compound; symmetry; case; theory; result
GaAl3P2As2; Pmm2; at 3 GPa; r2SCAN; "largest Al–ligand distance in the first coordination shell 2.415 angstrom; (V − V0)/V0 -3.315 %"
Al4AgMg; C2/m, #12; +1.6% equibiaxial strain in (001); r2SCAN; "largest Al–ligand distance in the first coordination shell 3.095 angstrom; ε⊥ (normal to the (001) plane) -1.903 %"
GaAlN2; Pmmn; -; r2SCAN; largest Al–ligand distance in the first coordination shell 2.064 angstrom
Al2In2NP3; Amm2, #38; -; r2SCAN; largest Al–ligand distance in the first coordination shell 1.943 angstrom
Al3P2As; Imm2, #44; under an applied pressure of 2 GPa; r2SCAN; "largest Al–ligand distance in the first coordination shell 2.433 angstrom; (V − V0)/V0 -2.196 %"
Al4GeO8; C2/m, #12; uniaxial strain ∥ [100]: -2%; r2SCAN; "largest Al–ligand distance in the first coordination shell 1.982 angstrom; average transverse strain 0.502 %"
Sc2Ru2Al; Immm; -; r2SCAN; largest Al–ligand distance in the first coordination shell 2.540 angstrom
Al4GaInPd4; C2/m, #12; under an applied pressure of 9 GPa; r2SCAN; "largest Al–ligand distance in the first coordination shell 3.076 angstrom; (V − V0)/V0 -5.696 %"
AlGaZnS2O2; C2, #5; +2% equibiaxial strain in (001); HSE06; "largest Al–ligand distance in the first coordination shell 1.784 angstrom; ε⊥ (normal to the (001) plane) -1.079 %"
AlGaIn2P3Sb; Cm, #8; +1% equibiaxial strain in (001); HSE06; "largest Al–ligand distance in the first coordination shell 2.615 angstrom; ε⊥ (normal to the (001) plane) -0.991 %"
ordered In0.25Al0.75Sb; Pmm2, #25; uniaxial strain ∥ [100]: -1.6%; r2SCAN; "largest Al–ligand distance in the first coordination shell 2.692 angstrom; average transverse strain 0.398 %"
AlGaNP; Pmc21, #26; under an applied pressure of 9 GPa; r2SCAN; "largest Al–ligand distance in the first coordination shell 1.867 angstrom; (V − V0)/V0 -6.022 %"
Al2ScYN4; C2/m, #12; +1.5% equibiaxial strain in (001); r2SCAN; "largest Al–ligand distance in the first coordination shell 2.217 angstrom; ε⊥ (normal to the (001) plane) -1.878 %"
ordered In0.8Al0.2N; Imm2, #44; uniaxial strain ∥ [010]: -1.2%; r2SCAN; "largest Al–ligand distance in the first coordination shell 1.980 angstrom; average transverse strain 0.383 %"
InAl2N3; Imm2; +1.2% biaxial strain in the (001) plane; r2SCAN; "largest Al–ligand distance in the first coordination shell 1.923 angstrom; ε⊥ (normal to the (001) plane) -1.382 %"
GaAlCu4S6; Cm, #8; -1.2% equibiaxial strain in (001); r2SCAN; "largest Al–ligand distance in the first coordination shell 2.290 angstrom; ε⊥ (normal to the (001) plane) 0.964 %"
NaAlSe2; C2/c; -0.8% biaxial strain in the (001) plane; HSE06; largest Al–ligand distance in the first coordination shell 2.402 angstrom
AlInPSb; Pmm2, #25; under an applied pressure of 0.5 GPa; r2SCAN; "largest Al–ligand distance in the first coordination shell 2.633 angstrom; (V − V0)/V0 -0.796 %"
ordered ScAl0.25Ga0.75; Cm, #8; under an applied pressure of 20 GPa; r2SCAN; "largest Al–ligand distance in the first coordination shell 2.828 angstrom; (V − V0)/V0 -16.63 %"
GaAl2N3; Immm; at 2 GPa; r2SCAN; "largest Al–ligand distance in the first coordination shell 2.049 angstrom; (V − V0)/V0 -0.734 %"
AlGa2Te3; C2/m, #12; uniaxial strain ∥ [010]: -2.4%; r2SCAN+D3(BJ); "largest Al–ligand distance in the first coordination shell 2.644 angstrom; average transverse strain 0.647 %"
aluminium selenide; Cc, #9; -1% equibiaxial strain in (001); r2SCAN; "largest Al–ligand distance in the first coordination shell 2.449 angstrom; ε⊥ (normal to the (001) plane) 0.358 %"
Al4AsSbBi2; P2/m, #10; under an applied pressure of 2 GPa; PBEsol; "largest Al–ligand distance in the first coordination shell 3.014 angstrom; (V − V0)/V0 -2.876 %"
AlBN2; Pmc21, #26; under an applied pressure of 4 GPa; r2SCAN; "largest Al–ligand distance in the first coordination shell 1.874 angstrom; (V − V0)/V0 -1.412 %"